First-principles data

* amorphous SiO2 slab carrying 4.1 F atoms per nm² of surface, etch step (*O)SiF3 + HF(g) + HF(g) → *OH + HF(g) + SiF4(g) (HF breaking the last Si-O back bond, with a second HF as the proton's relay; once the site has reacted with 1 HF), Si center with bond distances of 1.56, 1.57 and 1.57 Å to F and 1.61 Å to O before reaction, 1.61 Å bond cleaved, 1.45 nm² simulation cell: r2SCAN+rVV10 (remark: one edge is a state of the slab's back; one patch of a glass that a learned potential made; one site of one small amorphous model; the surface is metastable, as it has a lower form) highest occupied level of the slab (before the step, relative to vacuum) -8.87 eV, lowest unoccupied level of the slab (before the step, relative to vacuum) -2.41 eV, highest occupied level of the slab (after the step, with any gaseous product gone, relative to vacuum) -8.34 eV
* gas-phase reaction Hf(CH3O)3Cp + Si(NH2)4 → Hf(NHSi(NH2)3)(CH3O)3 + CpH, second reactant: a molecular model of an amino group; surface modeled: silicon nitride: ωB97M-V//ωB97X-D3(BJ) (remark: another of the model's groups binds in the highest saddle, which may lie too low) Eckart tunneling factor at the highest transition state (100 °C) 2.5, Eckart tunneling factor at the highest transition state (200 °C) 1.7, Eckart tunneling factor at the highest transition state (300 °C) 1.5, Eckart tunneling factor at the highest transition state (400 °C) 1.3
* gas-phase dissociative ionization e⁻ + ZrCl3(OMe) → ZrCl3 + OCH3⁺ (rearranged) + 2 e⁻: ωB97M-V//ωB97X-D3(BJ) (remark: not checked against measurements) thermochemical threshold energy at 0 K 12.11 eV
* WC (P-6m2), free-standing 4.12 nm thick (0001) film, 29 atomic layers, both faces W-terminated, 300 K, current along [1-100]: RPBE on rescaled r2SCAN geometries (remark: not checked against measurements) ballistic conductance per width 16.3 G₀/nm, ballistic conductance per cross-sectional area 0.304 ×10¹⁵ S/m², ratio to the bulk's ballistic conductance per area 1.11, ratio to the bulk's conductivity (at the same constant relaxation time) 1.09
* near-interface interstitial H atom in the Al2O3-on-GaN(0001) stack, interface 2: Al2O3 on the (000-1) N-terminated face of GaN, site 5.1 Å into the GaN, bonded to 1 N at q = +1, to 3 Ga at q = -1: HSE (remark: one site in one model; a metastable level; this method missed its lab check) vertical level above valence band of GaN (charge 0 to -1) 3.05 eV, relaxation energy after the vertical transition (charge 0 to -1) 1.11 eV, vertical level above valence band of GaN (charge -1 to 0) 1.05 eV, relaxation energy after the vertical transition (charge -1 to 0) 0.90 eV, mass-weighted displacement ΔQ between the charge states (0/-1) 2.2 amu^½ Å
* Al3Nb (niobium trialuminide) (I4/mmm), point defect Mg_Nb, D0₂₂ phase: r²SCAN (remark: not checked against measurements; may not be converged with the cell's size) formation energy relative to that of Mg's most stable site (extreme Al-rich limit, where a native defect costs no energy) 0.00 eV, formation energy relative to that of Mg's most stable site (extreme Nb-rich limit, where a native defect costs no energy) 3.15 eV, formation energy relative to that of Mg's most stable site (chemical potentials midway between their two extremes) 0.96 eV
* H/Ge(001)-(2×1), reaction GeH2(g) + H* → GeH3* (insertion in a surface bond) at a surface Ge atom, 2.56 nm² supercell: ωB97M-V//r2SCAN+rVV10 with a CCSD(T) cluster correction (remark: not checked against measurements) adsorption energy before reaction (negative if bound) -0.87 eV, reaction energy (from the separated reactants to the product) -2.25 eV
* H-passivated Si(100)-2×1 with each dimer atom bonded to one H, reaction Si-H* + Mo(NMe2)4 → Si-Mo(NMe2)3* + HNMe2 (Mo(NMe2)4 = tetrakis(dimethylamido)molybdenum), supercell area 1.18 nm², p_gas = 10 Pa: transition-state theory on rev-vdW-DF2//r2SCAN+rVV10 (remark: this method missed its lab check on sticking probabilities; a higher saddle may lie on the way; an electron probably moves on adsorption) Arrhenius activation energy of the reaction from the adsorbed state (250 °C) 0.69 eV, log10 of the rate constant of the reaction from the adsorbed state in s⁻¹ (250 °C) 6.7
* ZrO2, tetragonal, S.G. P42/nmc, 6.25% of cation sites occupied by Ge, in-plane lattice fixed to the polar phase's (001) plane at -1% biaxial strain, most stable orientation of this phase, one Zr30Ge2O64 special quasirandom structure: r2SCAN+rVV10 mean Bader charge of Ge 2.49 e, mean Bader charge of Zr 2.70 e, mean Bader charge of O -1.34 e
* H2PO4⁻-promoted hydrolytic scission of the Si–N bond of the Si3N4 model cluster Si(OH)3-NH2 in water, extra explicit waters: 3, etchant: 1 M, mechanism: associative: r2SCAN-D4/SMD//B3LYP-D4 (remark: this method missed its lab check) Gibbs energy of the reactant complex relative to the separated reactants (25 °C) -2.9 kJ/mol, Gibbs energy of the first transition state relative to the separated reactants (Si-O forms and 2 H transfers, 25 °C) 7.2 kJ/mol, Gibbs energy of the intermediate relative to the separated reactants (adduct, 25 °C) -18.8 kJ/mol, Gibbs energy of the second transition state relative to the separated reactants (Si-N breaks, 25 °C) -4.1 kJ/mol, Gibbs energy of the product complex relative to the separated reactants (25 °C) -69.0 kJ/mol
* gaseous RuMeF3, name: trifluoro(methyl)ruthenium: ωB97M-V//ωB97X-D3(BJ) (remark: a ground state's spin is unsure; spin-contaminated; lacks the spin-orbit correction) change in the cation's energy on relaxing from the neutral's geometry (the cation is rearranged) -0.63 eV
* 180° DW on (21-30) in wurtzite-type Ga0.630Sc0.370N, stepped IDB* (a kink each 2½ cells), propagating through movement of those kinks, one randomly drawn configuration (216 sites): HSE06 on r2SCAN+rVV10 geometries (remark: not checked against measurements) wall energy 210 mJ/m²